Crystal; Symmetry; System; Functional; Remark; Result
gallium arsenide; F4̄3m, #216; interstitial H at the Ga-core 90° Lomer dislocation, Burgers vector 1/2⟨110⟩, line along ⟨110⟩, glide plane (001), core structure: 5/7 ring, one defect per 16.0 Å of line; HSE06 on r2SCAN geometries; "the same calculation in r2SCAN missed its lab check in Si; includes the potential of a charged line, which depends on the cell; the crystal between the cell's cores is strongly sheared"; defect–dislocation binding energy for q = +1, positive for attraction 1.62 eV
silicon carbide; F4̄3m, #216; O_C at the Si-core Lomer edge dislocation, Burgers vector 1/2⟨110⟩, line along ⟨110⟩, glide plane (001), core structure: 5/7 ring, one defect per 12.3 Å of line; HSE06 on r2SCAN geometries; "the same calculation in r2SCAN missed its lab check in Si; the crystal between the cell's cores is strongly sheared"; "segregation energy to the dislocation with E_F at VBM + 0.34 eV, sign chosen so that positive means attraction 1.52 eV; segregation energy to the dislocation with E_F at VBM + 2.18 eV, sign chosen so that positive means attraction 2.08 eV"
silicon; Fd3̄m, #227; substitutional Ti on the Si site at the 90° Shockley partial dislocation, Burgers vector 1/6⟨112⟩, line along ⟨110⟩, glide plane (111), core structure: glide set, with the single-period reconstruction, one defect per 15.4 Å of line; r2SCAN meta-GGA; "this method missed its lab check; the clean core has a lower form, which was corrected for"; "defect–dislocation binding energy for q = 0, positive for attraction 1.45 eV; defect–dislocation binding energy for q = -1, positive for attraction 1.61 eV"